andalusite (Al₂SiO₅) by r2SCAN => square root of the per-axis mean-square displacement (MSD) of Al at 298 K 0.062 angstrom, square root of the per-axis mean-square displacement (MSD) of Si at 298 K 0.055 angstrom, square root of the per-axis mean-square displacement (MSD) of O at 298 K 0.070 angstrom
FeCu₄La₄BaO₁₃ (P4/m, tetragonal) by r2SCAN+U => square root of the per-axis mean-square displacement (MSD) of Ba at 298 K 0.094 angstrom, square root of the per-axis mean-square displacement (MSD) of La at 298 K 0.075 angstrom, square root of the per-axis mean-square displacement (MSD) of Cu at 298 K 0.069 angstrom, square root of the per-axis mean-square displacement (MSD) of Fe at 298 K 0.061 angstrom, square root of the per-axis mean-square displacement (MSD) of O at 298 K 0.092 angstrom
Sc₄AsTe₃ (Cmmm, orthorhombic) by r2SCAN => square root of the per-axis mean-square displacement (MSD) of Sc at 298 K 0.102 angstrom, square root of the per-axis mean-square displacement (MSD) of As at 298 K 0.089 angstrom, square root of the per-axis mean-square displacement (MSD) of Te at 298 K 0.090 angstrom
BaFeSe₂O₈ (P-1, triclinic) by r2SCAN+U => square root of the per-axis mean-square displacement (MSD) of Ba at 298 K 0.109 angstrom, square root of the per-axis mean-square displacement (MSD) of Fe at 298 K 0.092 angstrom, square root of the per-axis mean-square displacement (MSD) of Se at 298 K 0.086 angstrom, square root of the per-axis mean-square displacement (MSD) of O at 298 K 0.114 angstrom
BaMnSe2 (P21/c) by r2SCAN+rVV10 => square root of the per-axis mean-square displacement (MSD) of Ba at 298 K 0.116 angstrom, square root of the per-axis mean-square displacement (MSD) of Mn at 298 K 0.129 angstrom, square root of the per-axis mean-square displacement (MSD) of Se at 298 K 0.123 angstrom
M-Ta₃LiO₈ by r2SCAN => square root of the per-axis mean-square displacement (MSD) of Li at 298 K 0.147 angstrom, square root of the per-axis mean-square displacement (MSD) of Ta at 298 K 0.063 angstrom, square root of the per-axis mean-square displacement (MSD) of O at 298 K 0.078 angstrom
AlZnAsSe (R3m, rhombohedral) by r2SCAN => square root of the per-axis mean-square displacement (MSD) of Zn at 298 K 0.110 angstrom, square root of the per-axis mean-square displacement (MSD) of Al at 298 K 0.093 angstrom, square root of the per-axis mean-square displacement (MSD) of As at 298 K 0.088 angstrom, square root of the per-axis mean-square displacement (MSD) of Se at 298 K 0.092 angstrom
Cs₂V₄O₉ (cesium vanadium oxide) (P4₂/m, tetragonal) by r2SCAN+U => square root of the per-axis mean-square displacement (MSD) of Cs at 298 K 0.151 angstrom, square root of the per-axis mean-square displacement (MSD) of V at 298 K 0.093 angstrom, square root of the per-axis mean-square displacement (MSD) of O at 298 K 0.124 angstrom
intermetallic FeCo₆Ga₅ (Cmmm, orthorhombic) by r2SCAN => square root of the per-axis mean-square displacement (MSD) of Fe at 298 K 0.063 angstrom, square root of the per-axis mean-square displacement (MSD) of Co at 298 K 0.067 angstrom, square root of the per-axis mean-square displacement (MSD) of Ga at 298 K 0.066 angstrom
magnesium dimolybdate (P2₁/c, monoclinic) by r2SCAN => square root of the per-axis mean-square displacement (MSD) of Mg at 298 K 0.099 angstrom, square root of the per-axis mean-square displacement (MSD) of Mo at 298 K 0.100 angstrom, square root of the per-axis mean-square displacement (MSD) of O at 298 K 0.142 angstrom
monoclinic BIT by r2SCAN => square root of the per-axis mean-square displacement (MSD) of Bi at 298 K 0.094 angstrom, square root of the per-axis mean-square displacement (MSD) of Ti at 298 K 0.074 angstrom, square root of the per-axis mean-square displacement (MSD) of O at 298 K 0.096 angstrom
yttrium monoaluminate perovskite by r2SCAN => square root of the per-axis mean-square displacement (MSD) of Y at 298 K 0.061 angstrom, square root of the per-axis mean-square displacement (MSD) of Al at 298 K 0.056 angstrom, square root of the per-axis mean-square displacement (MSD) of O at 298 K 0.066 angstrom
Ba2CuO2Cl (R-3m) by r2SCAN => square root of the per-axis mean-square displacement (MSD) of Ba at 298 K 0.112 angstrom, square root of the per-axis mean-square displacement (MSD) of Cu at 298 K 0.120 angstrom, square root of the per-axis mean-square displacement (MSD) of O at 298 K 0.122 angstrom, square root of the per-axis mean-square displacement (MSD) of Cl at 298 K 0.136 angstrom
LiPr2OsO6 (P21/c) by r2SCAN => square root of the per-axis mean-square displacement (MSD) of Li at 298 K 0.121 angstrom, square root of the per-axis mean-square displacement (MSD) of Pr at 298 K 0.075 angstrom, square root of the per-axis mean-square displacement (MSD) of Os at 298 K 0.060 angstrom, square root of the per-axis mean-square displacement (MSD) of O at 298 K 0.083 angstrom
beta-disilver telluride by r2SCAN => square root of the per-axis mean-square displacement (MSD) of Ag at 298 K 0.161 angstrom, square root of the per-axis mean-square displacement (MSD) of Te at 298 K 0.121 angstrom
Rh (Fm-3m) by r2SCAN => square root of the per-axis mean-square displacement (MSD) of Rh at 298 K 0.059 angstrom
barium metatantalate (C2/m, monoclinic) by r2SCAN => square root of the per-axis mean-square displacement (MSD) of Ba at 298 K 0.117 angstrom, square root of the per-axis mean-square displacement (MSD) of Ta at 298 K 0.070 angstrom, square root of the per-axis mean-square displacement (MSD) of O at 298 K 0.099 angstrom
Mo₃Te₄ (molybdenum telluride) (R-3, rhombohedral) by r2SCAN => square root of the per-axis mean-square displacement (MSD) of Mo at 298 K 0.091 angstrom, square root of the per-axis mean-square displacement (MSD) of Te at 298 K 0.107 angstrom
Sr₄SnO₆ (strontium tin oxide) (R-3c, rhombohedral) by r2SCAN => square root of the per-axis mean-square displacement (MSD) of Sr at 298 K 0.083 angstrom, square root of the per-axis mean-square displacement (MSD) of Sn at 298 K 0.061 angstrom, square root of the per-axis mean-square displacement (MSD) of O at 298 K 0.089 angstrom
SnSiS₃ (P2₁/c, monoclinic) by r2SCAN+rVV10 => square root of the per-axis mean-square displacement (MSD) of Sn at 298 K 0.145 angstrom, square root of the per-axis mean-square displacement (MSD) of Si at 298 K 0.108 angstrom, square root of the per-axis mean-square displacement (MSD) of S at 298 K 0.124 angstrom
Er(SeO3)Cl (Pnma) by r2SCAN => square root of the per-axis mean-square displacement (MSD) of Er at 298 K 0.086 angstrom, square root of the per-axis mean-square displacement (MSD) of Se at 298 K 0.095 angstrom, square root of the per-axis mean-square displacement (MSD) of Cl at 298 K 0.143 angstrom, square root of the per-axis mean-square displacement (MSD) of O at 298 K 0.122 angstrom
SrMgCoF₆ (strontium magnesium cobalt fluoride) (P-31c, trigonal) by r2SCAN+U => square root of the per-axis mean-square displacement (MSD) of Sr at 298 K 0.095 angstrom, square root of the per-axis mean-square displacement (MSD) of Mg at 298 K 0.094 angstrom, square root of the per-axis mean-square displacement (MSD) of Co at 298 K 0.094 angstrom, square root of the per-axis mean-square displacement (MSD) of F at 298 K 0.123 angstrom
MgCN2 (R-3m) by r2SCAN => square root of the per-axis mean-square displacement (MSD) of Mg at 298 K 0.085 angstrom, square root of the per-axis mean-square displacement (MSD) of C at 298 K 0.079 angstrom, square root of the per-axis mean-square displacement (MSD) of N at 298 K 0.091 angstrom
MnCu₂SiTe₄ (I-42m, tetragonal) by r2SCAN+rVV10 => square root of the per-axis mean-square displacement (MSD) of Cu at 298 K 0.133 angstrom, square root of the per-axis mean-square displacement (MSD) of Mn at 298 K 0.128 angstrom, square root of the per-axis mean-square displacement (MSD) of Si at 298 K 0.103 angstrom, square root of the per-axis mean-square displacement (MSD) of Te at 298 K 0.109 angstrom
double perovskite NbGaCa₂O₆ by r2SCAN => square root of the per-axis mean-square displacement (MSD) of Ca at 298 K 0.083 angstrom, square root of the per-axis mean-square displacement (MSD) of Ga at 298 K 0.060 angstrom, square root of the per-axis mean-square displacement (MSD) of Nb at 298 K 0.055 angstrom, square root of the per-axis mean-square displacement (MSD) of O at 298 K 0.078 angstrom
CaCu5-type Cu₅La (P6/mmm, hexagonal) by r2SCAN => square root of the per-axis mean-square displacement (MSD) of La at 298 K 0.101 angstrom, square root of the per-axis mean-square displacement (MSD) of Cu at 298 K 0.095 angstrom
YScS3 (Pnma) by r2SCAN => square root of the per-axis mean-square displacement (MSD) of Y at 298 K 0.102 angstrom, square root of the per-axis mean-square displacement (MSD) of Sc at 298 K 0.087 angstrom, square root of the per-axis mean-square displacement (MSD) of S at 298 K 0.097 angstrom
LiPdGaF₆ (lithium palladium gallium fluoride) (P-31c, trigonal) by r2SCAN => square root of the per-axis mean-square displacement (MSD) of Li at 298 K 0.119 angstrom, square root of the per-axis mean-square displacement (MSD) of Pd at 298 K 0.075 angstrom, square root of the per-axis mean-square displacement (MSD) of Ga at 298 K 0.077 angstrom, square root of the per-axis mean-square displacement (MSD) of F at 298 K 0.102 angstrom
BiCuZrS₄ (bismuth copper zirconium sulfide) (Imma, orthorhombic) by r2SCAN => square root of the per-axis mean-square displacement (MSD) of Bi at 298 K 0.103 angstrom, square root of the per-axis mean-square displacement (MSD) of Cu at 298 K 0.126 angstrom, square root of the per-axis mean-square displacement (MSD) of Zr at 298 K 0.092 angstrom, square root of the per-axis mean-square displacement (MSD) of S at 298 K 0.092 angstrom
Nb5Pd4P4 (I4/m) by r2SCAN => square root of the per-axis mean-square displacement (MSD) of Nb at 298 K 0.068 angstrom, square root of the per-axis mean-square displacement (MSD) of Pd at 298 K 0.073 angstrom, square root of the per-axis mean-square displacement (MSD) of P at 298 K 0.068 angstrom
BaTi₄P₆O₂₄ (R-3, rhombohedral) by r2SCAN => square root of the per-axis mean-square displacement (MSD) of Ba at 298 K 0.136 angstrom, square root of the per-axis mean-square displacement (MSD) of Ti at 298 K 0.067 angstrom, square root of the per-axis mean-square displacement (MSD) of P at 298 K 0.067 angstrom, square root of the per-axis mean-square displacement (MSD) of O at 298 K 0.099 angstrom
potassium closo-dodecaborate (Fm-3, cubic) by r2SCAN => square root of the per-axis mean-square displacement (MSD) of K at 298 K 0.180 angstrom, square root of the per-axis mean-square displacement (MSD) of B at 298 K 0.152 angstrom, square root of the per-axis mean-square displacement (MSD) of H at 298 K 0.211 angstrom